1. L12 TaRh3, lead incorporated on the tantalum sublattice (Pb_Ta), 1 in 8: rMS-RPBEl (remark: doubtful: it includes the strain energy of another functional's geometry) substitution energy 2.70 eV
2. Hf6Zr2CN7 [Pmmm, #47]: DFT (r2SCAN) density of states within about 0.4 eV of the Fermi level 0.267 states/eV per atom
3. GeSi7 [R-3m, #166], under +0.8% of biaxial strain in the (0001) plane ({111} on the underlying cubic axes): DFT (PBEsol) lattice constant a 4.953 Å, lattice constant c 24.80 Å
4. UV2O6 [P-31m, #162], indium incorporated on the vanadium sublattice (In_V), 1 in 6: DFT (PBEsol) lattice constant a 5.009 Å, lattice constant c 4.776 Å, mean distance from the doped site to its 6 nearest neighbours 2.136 Å, change in volume per atom 2.672 %
5. TaTiW2Mo2 [I4/mmm, #139]: MACE-MPA-0 (machine-learned potential) volume 16.3 Å³ per atom
6. In2Al3P2As3 [Imm2, #44], (100) slab, 4.1 Å film: hybrid DFT (HSE06) surface energy 0.58 J/m²
7. H2ZnSO5 [C2/c, #15], neutral vacancy on the sulfur sublattice (V_S), 36-atom cell: hybrid DFT (HSE06) (remark: doubtful) calculated widest gap near the Fermi level 2.922 eV
8. Ti2Mo2Ru [I4/mmm, #139], (110) slab, 8.7 Å film: HSE12s calculated band gap 0.00 eV
9. Cs2IrPdO6 [P-3m1, #164], neutral hydrogen in an interstitial position (H_i), 30-atom cell: DFT (PBEsol) (remark: not the ground state) net spin moment of the cell 8 μB, largest spin moment on one atom 1.110 μB
10. Zn2SeTe [R3m, #160]: hybrid DFT (HSE06) calculated widest gap near the Fermi level 1.443 eV, calculated gap between filled and empty levels 1.443 eV [experiment: ZnSe0.5Te0.5 (alloy, F-43m): band gap = 2.3 eV]
11. Sc7CBr12 [R3, #146], selenium incorporated on the bromine sublattice (Se_Br) (site 3 of 4), 1 in 24: DFT (r2SCAN) density of states within about 0.4 eV of the Fermi level 0.406 states/eV per atom
12. ScMn2Ga4 [I4/mmm, #139], (101) slab, 11.9 Å film: DFT (r2SCAN) net moment 0.98 μB per atom